Calculated properties

With DFT-LDA, we obtain for Hf3O8Zr (R-3m) a calculated smallest direct gap of 3.552 eV. With GW (G₀W₀@PBE), we obtain for Cs2PdS2 (Cmc2_1) a calculated smallest direct gap of 2.472 eV.